Calculated properties

amorphous HfO₂ surface with an OH density of 6.7 nm⁻², reaction [C6H6O3P]* + HfCl4 → Cl* + [C6H6O3P]HfCl3* at a full inhibitor layer of phenylphosphonic acid (bound by PhPO3H2 + OH* → PC6H5O3* + H* + H2O; 3.3 per nm²), lateral cell area 1.19 nm², under 10 Pa of gas by transition-state theory on ωB97M-V//r²SCAN+rVV10 (remark: not checked against measurements; from a constrained structure, not a true saddle; one patch of a glass that a learned potential made; the top may be a constrained point on the way into the layer; the top of the way in, as none of the reaction's own was located; with estimated vibrations) → Arrhenius activation energy of the surface reaction starting from the adsorbed state at 250 °C 0.84 eV, log10(k/s⁻¹) from the adsorbed state at 250 °C 5.4, log10(forward TOF / s⁻¹) at 250 °C, without the back reaction 3.8
bare W(110), reaction Mo(cht)(CO)3 → Mo(cht)(CO)2* + CO* (Mo(cht)(CO)3 = tricarbonyl(cycloheptatriene)molybdenum) at a full inhibitor layer of aniline (bound by aniline → C6H6N* + ½ H2; 2.7 per nm²), 1.48 nm² cell, gas at 10 Pa by transition-state theory on rev-vdW-DF2//r²SCAN+rVV10 (remark: not checked against measurements; from a constrained structure, not a true saddle; with estimated vibrations) → Arrhenius activation energy of the surface reaction starting from the adsorbed state at 250 °C 0.01 eV, log10(k/s⁻¹) from the adsorbed state at 250 °C 9.6, log10(k_rev/s⁻¹) at 250 °C 4.2, log10(forward TOF / s⁻¹) at 250 °C, without the back reaction 1.1